Computed values

[r2SCAN-D4//rev-vdW-DF2] solid Ga2(C11H23NO3)2(Me)2 (C11H23NO3 has SMILES COCCN(CC(C)(C)[O-])CC(C)(C)[O-]), molecular solid, space group P-1, 1 formula unit in the primitive cell, assumed isostructural with the aluminum analog (remark: the same calculation in rev-vdW-DF2 missed its lab check on differences between like compounds; melting and decomposition are ignored; this method overstates metal-organics' vapor pressures, on average over tenfold): vapour pressure at 25 °C expressed as log₁₀(p/Pa) = -8.8, vapour pressure at 175 °C expressed as log₁₀(p/Pa) = 0.9, vapour pressure at 225 °C expressed as log₁₀(p/Pa) = 2.8, vapour pressure at 275 °C expressed as log₁₀(p/Pa) = 4.4, sublimation temperature T_sub at a vapour pressure of 1 mmHg = 478 K
[hybrid DFT (HSE06)] a-ZrO2-coated a-Al2O3, O atom (bonded to 3 Al at 1.76 to 1.90 Å; 2.6 Å from the defect's centre; 3.0 Å into the amorphous Al2O3 from the interface) at interstitial H (charge -1; 3.1 Å into the amorphous Al2O3 from the interface) in a stack (remark: one small model of the interface; includes a wider rearrangement of the stack): O IAO charge (ground state) = -0.90 e
[G0W0@ωB97X-D3(BJ)//ωB97X-D3(BJ)] gaseous Pt(O2CH)2, name: bis(formato)platinum (remark: not checked against measurements): IE of occupied level 13, numbered from the top with degenerate levels merged = 17.6 eV, IE of occupied level 14, numbered from the top with degenerate levels merged = 18.0 eV, IE of occupied level 15, numbered from the top with degenerate levels merged = 21.0 eV, IE of occupied level 16, numbered from the top with degenerate levels merged = 21.3 eV, IE of occupied level 17, numbered from the top with degenerate levels merged = 31.3 eV, IE of occupied level 18, numbered from the top with degenerate levels merged = 34.6 eV
[rev-vdW-DF2] CH3CHCH* → CH2CHCH* + H* on the Ni/Si-terminated NiSi(010) surface (lattice parameters b < a < c): carbon-hydrogen distance in the activated complex (bond being broken) = 1.51 Å, ν‡ (magnitude of the imaginary frequency, fixed slab) = 881 cm-1, q_ads(TS), net Bader charge = -1.28 e, ΔZPE‡ (forward) = -0.12 eV
[r2SCAN on HSE06 geometries] HfZrO4 in Pc, W_{Hf}–Al_{Zr}, polar orthorhombic phase, Hf and Zr in alternate (001) planes, charge -3, spin 1, about C1 symmetry, nucleus: W with 6 O at 2.09 to 2.26 Å and 1 Zr at 2.77 Å, part of the defect and with the most spin: site spin magnetisation (Voronoi-cell integration) = 1.523 electrons
[r2SCAN+rVV10] amorphous HfO2 bearing 6.7 OH groups per square nanometer, C atom (in a molecule with no bond to the surface; bonded to 2 H and 2 C; one of 2 alike) of intact adsorbed 3-hexyne, areal coverage of 0.84 per square nanometer (remark: one small patch, and a learned potential made the glass): C-H bond distance = 1.10 Å, length of the shortest carbon–carbon bond = 1.46 Å, longest C–C bond = 1.53 Å, Δz above the uppermost heavy atom of the adsorbate-free surface = -0.1 Å
[r2SCAN with half a core hole] amorphous In-Ga-Zn oxide (In:Ga:Zn = 1:2:1), O atom (of a hydroxyl; neighbours Ga at 1.89 Å (which has 4 O), Ga at 1.97 Å (5 O); H at 0.984 Å; 0.98 Å from the defect) at interstitial H (charge +1; as a hydroxyl; nearest metals Ga at 2.3 Å, Ga at 2.4 Å, In at 2.8 Å, Ga at 2.9 Å and In at 3.0 Å), 1 eV broadening, energy scale calibrated to ZnO's measured peak (remark: not checked against measurements; a learned potential made the glass; includes a lasting rearrangement of the glass): peak absorption cross section at the oxygen K edge (1st peak out of 2) = 1.57 Mb, σ_abs at O K-edge peak 2 of 2 = 0.80 Mb
[hybrid DFT (HSE06)] A-type La2O3, point defect Ge_{La}, charge -2, spin 1/2, about C1 symmetry, nucleus: La with 7 O at 2.34 to 2.81 Å, 3.89 Å from the atom with the most spin (remark: this charge is never the stable one; the isotropic part lacks core polarization): smallest-magnitude principal value of the ¹³⁹La hyperfine tensor = 12.8 MHz, intermediate-magnitude principal value of the ¹³⁹La hyperfine tensor = 13.2 MHz, principal ¹³⁹La hyperfine coupling of largest magnitude = 18.3 MHz
[r2SCAN+rVV10] α-cristobalite SiO2(101) surface with 4.9 single silanol groups per nm², band of the Si-O stretch of O bonded to Si and Ta (mixed with the Ta-O stretch of O bonded to Si and Ta; one mode per cell) at the reacting site after the step Ta-O-H* + HfCl4 → Ta-O-HfCl3* + HCl (earlier: TaCl5 binds at O-H and loses Cl as HCl, then H2O replaces the grafted group's Cl with OH, releasing HCl (four times)), 1.6 nm² surface cell (remark: not checked against measurements; the product may have lower forms): per-cell infrared absorption intensity for light polarized normal to the surface = 320 km/mol
[HSE06 on r2SCAN geometries] amorphous gallium-zinc oxide (1:1 Ga:Zn), Zn atom (bonded to 4 O at 1.89 to 2.21 Å), quenched, defect-free, sample ID 4 (remark: such values missed their lab check; a learned potential made the glass): ⁶⁷Zn quadrupole coupling C_Q (eQV_zz/h) = -35.5 MHz
[DFT (r2SCAN)] amorphous indium-zinc oxide (1:5 In:Zn), O atom (bonded to 4 Zn; 2.70 Å from the defect) at an O vacancy holding one H (charge -1; as H on metal; the missing O was bonded to 2 In and 1 Zn; nearest metals In at 1.7 Å, Zn at 1.8 Å, In at 2.6 Å, Zn at 2.8 Å and In at 3.0 Å) (remark: such values missed their lab check; a learned potential made the glass; it may ionize in a larger cell; metals trap two of the electrons, and in HSE06 such forms are almost never as stable as charge +1; the sign means little, as η is near 1): electric quadrupole coupling constant C_Q of the O-17 nucleus = -1.91 MHz, η (EFG) = 0.93
[r2SCAN ΔSCF on r2SCAN+rVV10 geometries] bare AlN(10-10), surface Al atom (bonded to 3 N, and to Cl of the adsorbate; 0.1 Å below the adsorbate-free surface's top heavy atom) beside reacted SiHCl3 (split into Cl2HSi (on Al and N) and Cl (on Al)), coverage 1.08 per nm² (remark: its lab check passed, but had no case like this; other products may be lower): ΔBE(Al 2p3/2) vs. the substrate peak = 0.48 eV, initial-state contribution to the Al 2p3/2 core-level shift relative to the substrate peak = 0.33 eV, relaxation contribution to the Al 2p3/2 chemical shift with respect to the substrate peak = 0.15 eV